DFT results

Q: What does r2SCAN give for LaSc2Ru [P4/mmm]?
A: The width of the hyperbolic region is 0.00 eV and the average interband dielectric loss factor ε″ over the 800–2500 nm band is 37.

Q: What does r2SCAN give for Ca2LaRhPt2Pb3 [Amm2]?
A: The ω_p is 2.99 eV, the root mean square (RMS) electron velocity on the Fermi surface is 3.54 ×10⁵ m/s, the ρ_0 × λ is 22.3 ×10⁻¹⁶ Ω m², the min. plasma freq. is 2.74 eV, the plasma frequency along the direction where it is highest is 3.37 eV and the ρ_0λ along the best axis is 17.9 ×10⁻¹⁶ Ω m².

Q: What does r2SCAN give for orthorhombic Ba₃Cu₂In₉ [Immm]?
A: The ω_p is 3.21 eV, the root mean square (RMS) electron velocity on the Fermi surface is 5.26 ×10⁵ m/s, the ρ_0 × λ is 27.1 ×10⁻¹⁶ Ω m², the min. plasma freq. is 2.92 eV, the plasma frequency along the direction where it is highest is 3.42 eV and the ρ_0λ along the best axis is 23.3 ×10⁻¹⁶ Ω m².

Q: What does r2SCAN give for KDy(SeO4)2 [P-3]?
A: The m_h* (ab plane) is 12 m0 and the hole eff. mass (c direction) is 10 m0.

Task: estimate the r²SCAN+rVV10 result for orthorhombic Cs₃NdCl₆ [Pbcm] (remark: 4f levels left out).
Answer: calculated VBM–CBM gap 5.3 eV

Task: estimate the r2SCAN result for ZrCu4Ag [F-43m].
Answer: ω_p 4.11 eV, root mean square (RMS) electron velocity on the Fermi surface 3.79 ×10⁵ m/s and ρ_0 × λ 11.6 ×10⁻¹⁶ Ω m²

Task: estimate the r2SCAN result for orthorhombic HfTaN₂ [Pbcm].
Answer: average QTAIM charge of Hf 1.95 e, average QTAIM charge of Ta 1.70 e and average QTAIM charge of N -1.83 e

Task: estimate the r²SCAN+U result for tetragonal ZnV₂O₄ [I4₁/a].
Answer: hydrostatic pressure coefficient of the energy gap -7.5 meV/GPa, calculated band-gap deformation potential dE_g/d ln V 1.41 eV, calculated dE_g^dir/d ln V 1.80 eV, volume scaling exponent of the magnetic moment 0.25 and bulk modulus (K) 188 GPa

Task: estimate the r²SCAN+rVV10 result for K2TiS3 [C2/c].
Answer: hydrostatic pressure coefficient of the energy gap -55.3 meV/GPa, calculated band-gap deformation potential dE_g/d ln V 1.63 eV, calculated dE_g^dir/d ln V 1.63 eV and bulk modulus (K) 29.4 GPa

Q: What does r2SCAN give for monoclinic TiTa₆Ru₂ [C2/m]?
A: The absorption cross section per unit volume of a small sphere in water from 400 to 700 nm is 11 μm²/μm³ and the absorption cross section per unit volume of a small sphere in water from 700 to 1350 nm is 3.9 μm²/μm³.

Task: estimate the r2SCAN result for rhombohedral Y₂Ir₂Zn₁₅ [R-3m].
Answer: ε_2^inter(3 eV) 11 and ε_2^inter(5 eV) 7.7

Task: estimate the r2SCAN result for Sr2Cu3GaSn4 [P-4m2].
Answer: volume 23 Å³ per atom